DFT results

reaction HF + Si(NH₂)(OSiH₃)₂(NHSiH₃) → SiH₃(NH₂) + SiF(NH₂)(OSiH₃)₂ in aqueous solution, undissociated solutes at 1 mol L⁻¹ in pure water, no explicit solvent molecules
functional: ωB97M-V/SMD//B3LYP-D4
remark: checked against only a few measurements; the continuum hydrates HF too weakly
Gibbs energy of reaction at 25 °C: -71.6 kJ/mol
electronic energy of reaction: -61.8 kJ/mol